Simulation summary

When Pd5Cu2Te (space group I4/mmm) is calculated with r²SCAN, the elastic constant C11 is 211 GPa, the elastic constant C12 is 115 GPa, the elastic constant C13 is 145 GPa, the elastic constant C33 is 199 GPa, the elastic constant C44 is 67.9 GPa and the elastic constant C66 is 38.0 GPa.
When Cr5Se6S2 (space group P-3m1) is calculated with r²SCAN, the elastic constant C11 is 120 GPa, the elastic constant C12 is 39.1 GPa, the elastic constant C13 is 34.4 GPa, the elastic constant C33 is 70.7 GPa, the elastic constant C44 is 40.4 GPa and the elastic constant C14 is -2.2 GPa.